DFT results

crystal; symmetry; case; method; isotropic ¹³C hyperfine coupling a [MHz]; axial ¹³C hyperfine coupling b (A∥ = a + 2b) [MHz]; net spin on the atom (in its Voronoi cell) [electrons]; net s spin on the atom (in its PAW sphere) [electrons]; net p spin on the atom (in its PAW sphere) [electrons]
4H-CSi; P6₃mc, no. 186; Ta_Si, 4H polytype, charge -1, spin 1, on the quasi-cubic site of Si, about C3v symmetry, nucleus: C with 3 Si at 1.86 Å and 1 Ta at 2.21 Å, 2.21 Å from the atom with the most spin; DFT-HSE06; -13.2; -0.14; 0.046; -0.004; -0.012